Calculated properties

PBEsol on r2SCAN geometries gives a Sn interstitial (Snᵢ) in V₂N (P3̄1m) (remark: not checked against measurements) a solution energy of Sn relative to bulk Sn of 7.35 eV.

r²SCAN predicts that a hydroxyl's H at interstitial H (charge +1) in a-In–Ga–Zn–O with cation ratio In:Ga:Zn = 3:1:2 (remark: such values missed their lab check, which had only other elements; a learned potential made the glass; some sites aren't minima in HSE06; some sites include a lasting rearrangement of the glass) has a mean abs(C_Q) for ²H over 29 sites of 0.241 MHz, a ²H quadrupole coupling e²qQ/h (C_Q), smallest magnitude among 29 sites of 0.105 MHz, a magnitude of the ²H NQCC C_Q, highest of 29 sites of 0.305 MHz, a 1σ scatter of absolute ²H C_Q values over 29 sites of 0.048 MHz and a ²H nuclear quadrupole coupling constant C_Q for H on O coordinated to 2 In and 1 Zn (mean absolute value, 9 sites) of 0.238 MHz.

harmonic transition-state theory on rev-vdW-DF2 gives CH₃CH₂I(ads) → CH₃CHI(ads) + H(ads) on MeCp-covered Ir(111) (1.9 MeCp/nm²) (surface cell area 1.61 nm²) (remark: this method missed its lab check on clean surfaces' barriers; the barrier may be too high, as the path starts above the reactants' lowest state; any barrier to entering the layer is left out) a log10 γ (reaction probability per gas-phase collision with the surface, no blocking by the layer, 300 °C) of -4.3.

r2SCAN+rVV10//rev-vdW-DF2 predicts that the reaction Co(acac)3* → Co(acac)2* + acac* on Co/Si-terminated CoSi(100) precovered with 2.6 CH3 per nm² (1.56 nm² cell, acac: acetylacetonate) (remark: the same calculation in rev-vdW-DF2 missed its lab check on clean surfaces' barriers; the surface itself rearranges; DFT didn't follow the whole path; an earlier saddle may be higher; the slab's lower magnetic state isn't used) has a transition-state energy relative to the adsorbed reactant of 1.51 eV.